Simulation summary

At the MACE-MPA-0 (machine-learned potential) level, the (112̄0) surface plane of C₂MoSi (space group P3m1) (4.6-Å-thick slab) shows a surface energy of 2.1 J/m².
According to revPBE, a neutral Zn vacancy in ZnS (space group P42/mnm) (32-atom cell) (remark: doubtful: the moment doesn't fit the electron count, so bands are partly filled on this k-mesh) has a total spin magnetic moment of the cell of 1.083 μB and a maximum spin magnetic moment on a single atom of 0.176 μB.
According to PBE, the (101̄0) surface plane of Hf₂N₃Ti (space group P3̄m1) (8.2-Å-thick slab) has a mean distance to the closest neighbouring atom of 2.086 Å, a film thickness (nucleus to nucleus) of 7.006 Å and a minimum atomic pair distance r_min of 1.924 Å.
At the rSCAN level, HfZrNb2N4 (space group Pmm2) (remark: doubtful: it includes the strain energy of another functional's geometry) shows a mixing energy relative to ZrNbN₂ and HfNbN₂ in the P3m1 structure of 0.380 meV/atom.
According to PBEsol, the (0001) surface plane of α-quartz germanium(IV) oxide (space group P3₁21) (7.6-Å-thick slab) has a mean distance to the closest neighbouring atom of 1.759 Å, a film thickness (nucleus to nucleus) of 5.552 Å and a minimum atomic pair distance r_min of 1.729 Å.
At the PBEsol level, Eu₄SSe₃ (space group Pm3̄m) shows a ΔHf of -2.1 eV/atom.
According to PBEsol, rock-salt zirconium(III) nitride (space group Fm3̄m) has a D(E) averaged from about 0.4 eV below to about 0.4 eV above EF of 0.309 states/eV per atom.
At the PBEsol level, a (010) film of CoPtSi2 (about 12 Å thick (on the ordered crystal's own axes), with Ir for the outermost Pt) shows a mean distance to the closest neighbouring atom of 2.272 Å, an out-of-plane distance between the outermost atoms of 10.59 Å and a substituent–host nearest-neighbor distance in the film of 2.301 Å.
At the MACE-MPA-0 (machine-learned potential) level, AlBN2 (space group P3m1) shows a cell volume per atom of 8 Å^3/atom.
At the PBE level, the (100) surface plane of AuLiO (space group I4/mmm) (9.2-Å-thick slab) shows a mean distance to the closest neighbouring atom of 1.985 Å, a film thickness (nucleus to nucleus) of 8.109 Å and a minimum atomic pair distance r_min of 1.847 Å.
According to r2SCAN, In₂N₇SSc₂Y₄ (space group Imm2) (two solute atoms far from each other) has a d_min(S–S) of 5.809 Å.
According to HSE06, the (112̄0) surface plane of GaInP₂ (space group P3m1) (4.0-Å-thick slab) has a valence band maximum below the vacuum level of 6.1 eV.